| Crystal | Symmetry | Case | Theory | Remark | Result |
|---|---|---|---|---|---|
| AgSO4 (silver(II) sulfate) | I-4, no. 82 | (100) surface plane, thickness t = 8.8 Å | GGA-PBEsol | - | electronic density of states near the Fermi level (within about 0.2 eV) 0.595 states/eV per atom |
| SrZn2Ge2 | P4/nmm, no. 129 | (100) surface plane, thickness t = 4.3 Å | HSE12s | doubtful | electronic density of states near the Fermi level (within about 0.2 eV) 0.497 states/eV per atom |
| NdCo2P2 | I4/mmm, no. 139 | (100) surface plane, thickness t = 7.6 Å | GGA-PBEsol | - | electronic density of states near the Fermi level (within about 0.2 eV) 1.460 states/eV per atom; spin polarization around the Fermi energy 65.02 %; maximum local spin moment 3.185 Bohr magnetons |
| Fe4Zn3 | I4/mmm, no. 139 | (101) surface plane, thickness t = 8.6 Å | N12 | - | electronic density of states near the Fermi level (within about 0.2 eV) 0.913 states/eV per atom; spin polarization around the Fermi energy -19.93 %; maximum local spin moment 2.568 Bohr magnetons |
| TiRh5Zn2 | I4/mmm, no. 139 | (100) surface plane, thickness t = 3.9 Å | LDA | - | electronic density of states near the Fermi level (within about 0.2 eV) 1.379 states/eV per atom |
| Ag4Cu | - | (001) film, about 11 Å thick ({103} on the underlying tetragonal axes) | BEEF-vdW | - | electronic density of states near the Fermi level (within about 0.2 eV) 0.283 states/eV per atom |
| Rh3CoGa4 | P4/mmm, no. 123 | (110) surface plane, thickness t = 10.5 Å | r²SCAN | doubtful | electronic density of states near the Fermi level (within about 0.2 eV) 0.385 states/eV per atom; spin polarization around the Fermi energy -8.60 %; maximum local spin moment 1.123 Bohr magnetons |
| Ta2AuAl | P4/mmm | (110) surface, 4.0 Å film | r2SCAN+rVV10 | - | electronic density of states near the Fermi level (within about 0.2 eV) 0.652 states/eV per atom |
| Rh3Co4 | R-3m | (11-20) surface, 5.2 Å film | LDA | - | electronic density of states near the Fermi level (within about 0.2 eV) 1.616 states/eV per atom; spin polarization around the Fermi energy -21.31 %; maximum local spin moment 1.935 Bohr magnetons |
| Au6In2Sn | C2/m, no. 12 | (100) surface plane, thickness t = 6.5 Å | HISS | - | electronic density of states near the Fermi level (within about 0.2 eV) 0.317 states/eV per atom |
| PdAuAgIn | I-4m2 | (100) surface, 8.3 Å film | r²SCAN | - | electronic density of states near the Fermi level (within about 0.2 eV) 0.369 states/eV per atom |
| YPt4Ge | - | (001) thin film, approximately 14 Å thick, indexed in the ordered unit cell, with Lu on the outermost Y sites | MVS | - | electronic density of states near the Fermi level (within about 0.2 eV) 0.370 states/eV per atom |
| Sr3Mg2Au3Sn | Amm2 | (010) surface, 6.7 Å film | GGA-PBEsol | - | electronic density of states near the Fermi level (within about 0.2 eV) 0.568 states/eV per atom |
| Ni3Cu4 | C2/m | (100) surface, 5.4 Å film | r²SCAN | - | electronic density of states near the Fermi level (within about 0.2 eV) 0.744 states/eV per atom; spin polarization around the Fermi energy -51.61 %; maximum local spin moment 0.774 Bohr magnetons |
| SnGe7C2 | I-4m2, no. 119 | - | HISS | doubtful | electronic density of states near the Fermi level (within about 0.2 eV) 0.160 states/eV per atom |
| Ba2MgAu6Si | R-3m, no. 166 | (11-20) surface plane, thickness t = 10.1 Å | GGA-PBEsol | doubtful | electronic density of states near the Fermi level (within about 0.2 eV) 0.417 states/eV per atom |
| HfZr2Ga2 | P4/mbm, no. 127 | (100) surface plane, thickness t = 7.2 Å | GGA-PBEsol | - | electronic density of states near the Fermi level (within about 0.2 eV) 1.398 states/eV per atom |
| Zr4ZnIn | C2/m, no. 12 | - | GGA-PBEsol | - | electronic density of states near the Fermi level (within about 0.2 eV) 0.913 states/eV per atom |
| CaNiAl | Pbcm, no. 57 | (010) surface plane, thickness t = 3.7 Å | LDA | - | electronic density of states near the Fermi level (within about 0.2 eV) 0.683 states/eV per atom |
| Sc2GeN | P6_3/mmc, no. 194 | - | HSE06 | - | electronic density of states near the Fermi level (within about 0.2 eV) 0.223 states/eV per atom |
| TiPt2 | Immm, no. 71 | (010) surface plane, thickness t = 5.7 Å | r²SCAN | - | electronic density of states near the Fermi level (within about 0.2 eV) 0.905 states/eV per atom |
| Ti2Ta2NbRu5 | P4/mmm | (101) surface, 12.0 Å film | r²SCAN | - | electronic density of states near the Fermi level (within about 0.2 eV) 0.680 states/eV per atom |
| Ba2Pt6GeAs | R-3m | (10-10) surface, 7.7 Å film | r2SCAN+SOC | - | electronic density of states near the Fermi level (within about 0.2 eV) 0.359 states/eV per atom |
| MgPd3Cu2 | P-3m1, no. 164 | - | LDA | - | electronic density of states near the Fermi level (within about 0.2 eV) 0.211 states/eV per atom |